DFT results

CsMg4SbBi2 (P4/mmm) by SevenNet-l3i5 (machine-learned potential) (remark: without LO-TO splitting) => highest Γ-point phonon frequency 208 cm-1
PdNi₂AgSn₂ (#65), +0.8% biaxial strain in the (100) plane by HSE06 (remark: without LO-TO splitting) => highest Γ-point phonon frequency 239 cm-1
NiAgAl₂ (#225) by PBEsol (remark: without LO-TO splitting) => highest Γ-point phonon frequency 279 cm-1
Co₂Si (#225), on the lattice of Ir2Si by r²SCAN (remark: without LO-TO splitting) => highest Γ-point phonon frequency 293 cm-1
Cd₄HgTe₅ (#119) by PET-OMat-S (machine-learned potential) (remark: without LO-TO splitting) => highest Γ-point phonon frequency 148 cm-1
AlS (#194), on the lattice of GaS by rVV10 (remark: without LO-TO splitting) => highest Γ-point phonon frequency 475 cm-1
LaYBi₂ (#166), -1% biaxial strain in the (10-10) plane by r²SCAN (remark: without LO-TO splitting) => highest Γ-point phonon frequency 161 cm-1
TaW₂CN₂ (#5), at 5 GPa by PET-OMat-S (machine-learned potential) (remark: without LO-TO splitting) => highest Γ-point phonon frequency 684 cm-1
Fr₆H₂BrCl₃ (#8), +3% biaxial strain in the (100) plane, other dimensions held by PBEsol (remark: without LO-TO splitting) => highest Γ-point phonon frequency 501 cm-1
ZrCoPtZn (#216) by MACE-MPA-0 (machine-learned potential) (remark: without LO-TO splitting) => highest Γ-point phonon frequency 200 cm-1
InGa₃P₃As (#156) by PET-MAD-S 1.6 (machine-learned potential) (remark: without LO-TO splitting) => highest Γ-point phonon frequency 375 cm-1
Mg2SeTe (I-42d) by PET-OMAD-S (machine-learned potential) (remark: without LO-TO splitting) => highest Γ-point phonon frequency 292 cm-1
CdCuOS (P4/nmm), -0.75% biaxial strain in the (100) plane by PBEsol (remark: without LO-TO splitting) => highest Γ-point phonon frequency 584 cm-1
CsKPdGe₂ (#187), +1% biaxial strain in the (10-10) plane by PBEsol (remark: without LO-TO splitting) => highest Γ-point phonon frequency 375 cm-1
Pt₂AuIn (#123) by HSE06 (remark: without LO-TO splitting) => highest Γ-point phonon frequency 169 cm-1
Pb₂AlTaO₆ (#225), at 1.5 GPa by SevenNet-0 (machine-learned potential) (remark: without LO-TO splitting) => highest Γ-point phonon frequency 823 cm-1
NbAu5 (Cmmm) by r²SCAN (remark: without LO-TO splitting) => highest Γ-point phonon frequency 164 cm-1
Hg5SSeTe3 (R3m), -2% uniaxial strain along [0001] by r²SCAN (remark: without LO-TO splitting) => highest Γ-point phonon frequency 243 cm-1
PtHg₂Zn₃ (#123) by PBEsol (remark: without LO-TO splitting) => highest Γ-point phonon frequency 173 cm-1
Na₅H₄F (#12) by SevenNet-l3i5 (machine-learned potential) (remark: without LO-TO splitting) => highest Γ-point phonon frequency 955 cm-1
GeAs₂ (#205) by HSE06 (remark: without LO-TO splitting) => highest Γ-point phonon frequency 263 cm-1
ScSn₂ (#63) by PET-OMAD-S (machine-learned potential) (remark: without LO-TO splitting) => highest Γ-point phonon frequency 214 cm-1
BaSrBiTaO₆ (#8) by HSE06 (remark: without LO-TO splitting) => highest Γ-point phonon frequency 781 cm-1
HfZr₂CN₂ (#71) by PBEsol (remark: without LO-TO splitting) => highest Γ-point phonon frequency 602 cm-1